At the vdW-DF2 level, a thin film exposing the (001) face of TiC (approximately 11 Å thick, with Nb on the outermost Ti sites) shows a density of states within about 0.2 eV of the Fermi energy of 0.244 states/eV per atom. According to r2SCAN meta-GGA, the (010) surface plane of LaAu in No. 63 (d_slab = 11.4 Å) has a density of states within about 0.2 eV of the Fermi energy of 0.949 states/eV per atom.